DFT results

According to DFT (PBEsol), diffusive transport of boron along the Σ3[1-10](111) symmetric tilt GB in copper (fcc) (remark: the same calculation in r2SCAN missed its lab check) has an activation energy for migration of interstitial B along [1-10] of 0.75 eV and an activation energy for migration of interstitial B along [11-2] of 0.75 eV.